DFT results

[PBEsol on HSE06 geometries] 4H-silicon carbide, (P_Si–C_i) defect complex, 4H polytype, charge 0, spin 1/2, on the hexagonal site of Si, about Cs symmetry, nucleus: Si with 4 C at 1.83 to 1.89 Å, 3.62 Å from the atom with the most spin, mean of 2 alike (remark: the isotropic part lacks core polarization): isotropic hyperfine interaction with the ²⁹Si nucleus = -14.6 MHz, ²⁹Si anisotropic HFCC A_aniso (A∥ = A_iso + 2A_aniso) = -0.98 MHz